PBEsol on HSE06 geometries predicts that the Bi(Sn) defect in rutile O2Sn (charge 0, spin 1/2, about D2h symmetry, nucleus: Bi with 6 O at 2.16 to 2.18 Å, part of the defect and with the most spin) (remark: the isotropic part lacks core polarization) has an A_iso(²⁰⁹Bi) of 22563 MHz and an anisotropic ²⁰⁹Bi hyperfine constant b (A∥ = a + 2b) of -3.34 MHz.